Calculated properties

| Formula | Symmetry | Case | Method | Remark | Result |
|---|---|---|---|---|---|
| Ru-Ti compound RuTi | Pm-3m, No. 221 | V_Ti–H complex, H next to 2 Ru and 2 Ti | RPBE on rescaled r²SCAN geometries | not checked against measurements | Eb of interstitial H to the vacancy (no ZPE, Eb > 0 for attraction) 0.81 eV |
| niobium carbide (NbC) | Fm-3m, No. 225 | V_Nb–H complex, H next to 1 C | r²SCAN | not checked against measurements | Eb of interstitial H to the vacancy (no ZPE, Eb > 0 for attraction) 1.85 eV; Eb of interstitial H to the vacancy (with ZPE, Eb > 0 for attraction) 1.89 eV |
| titanium nitride (Ti2N) | P4_2/mnm, No. 136 | V_N–H complex, H next to 6 Ti | r²SCAN | not checked against measurements | Eb of interstitial H to the vacancy (no ZPE, Eb > 0 for attraction) 0.38 eV; Eb of interstitial H to the vacancy (with ZPE, Eb > 0 for attraction) 0.41 eV |
| RuAl | Pm-3m | H trapped at a vacancy of Ru, H next to 1 Ru | RPBE on rescaled r²SCAN geometries | not checked against measurements | Eb of interstitial H to the vacancy (no ZPE, Eb > 0 for attraction) 0.52 eV; H–vacancy binding energy (relative to interstitial H, positive for attraction, with r2SCAN ZPE correction) 0.58 eV |